DFT results

compound	space group	system	theory	remark	electron affinity [eV]	expt.
monoclinic Sb4SSeTe4	Pm	two-dimensional structure, thickness of 2 layers	PBE+D3	doubtful	4.9	-
zinc blende CdSe (1 1 0)	F-43m	thickness t = 8.6 Å	PBE0@PBE	-	3.7	CdSe (P63mc): electron affinity = 4.95 eV (approximate value)